We ran PBEsol on HSE06 geometries on the (F_O + N_O) complex in β-Ga2O3 (charge +1, spin 1/2, on the O site with 3 Ga at a mean 1.91 Å and the O site with 3 Ga at a mean 1.87 Å, about C1 symmetry) and found that its net spin on all the F atoms is 0.00 electrons, its net spin on all the Ga atoms is -0.01 electrons, its net spin on all the N atoms is 0.80 electrons and its net spin on all the O atoms is 0.21 electrons.
We ran DD-PBE0 on HSE06 geometries on the (F_O + F_O) complex in α-quartz SiO2 (charge -1, spin 1/2, about C1 symmetry) (remark: this charge is never the stable one) and found that its net spin on all the F atoms is 0.03 electrons, its net spin on all the O atoms is 0.27 electrons and its net spin on all the Si atoms is 0.70 electrons.
When interstitial F next to interstitial H in bixbyite In2O3 (Ia-3) (charge +1, spin 1/2, about C1 symmetry) is calculated with r2SCAN on HSE06 geometries (remark: the defect's images may have set the spin's place), the net spin on all the F atoms is 0.02 electrons, the net spin on all the H atoms is 0.00 electrons, the net spin on all the In atoms is -0.02 electrons and the net spin on all the O atoms is 1.00 electrons.
We ran DD-PBE0 on HSE06 geometries on P on N's site next to interstitial F in wurtzite GaN (P63mc) (charge 0, spin 1/2, about Cs symmetry) (remark: this charge is never the stable one) and found that its net spin on all the F atoms is 0.13 electrons, its net spin on all the Ga atoms is 0.20 electrons, its net spin on all the N atoms is 0.28 electrons and its net spin on all the P atoms is 0.39 electrons.
When a F_i center in ZnGaInO4 (P2/m, no. 10) (Ga and Zn ordered in rows, charge +2, spin 3/2, about Cs symmetry) is calculated with DD-PBE0 on HSE06 geometries, the net spin on all the F atoms is 0.04 electrons, the net spin on all the Ga atoms is -0.05 electrons, the net spin on all the In atoms is -0.01 electrons, the net spin on all the O atoms is 2.99 electrons and the net spin on all the Zn atoms is 0.04 electrons.
When the (N_O + F_i) complex in baddeleyite-type HfO2 (charge -1, spin 1/2, on the O site with 3 Hf at a mean 2.08 Å, about C1 symmetry) is calculated with HSE06 (remark: this charge is never the stable one), the net spin on all the F atoms is 0.08 electrons, the net spin on all the Hf atoms is 0.01 electrons, the net spin on all the N atoms is 0.80 electrons and the net spin on all the O atoms is 0.11 electrons.
We ran DD-PBE0 on HSE06 geometries on the (F_i + O_i) complex in Si-I (charge 0, spin 1/2, about Cs symmetry) (remark: this charge is never the stable one) and found that its net spin on all the F atoms is 0.03 electrons, its net spin on all the O atoms is 0.01 electrons and its net spin on all the Si atoms is 0.97 electrons.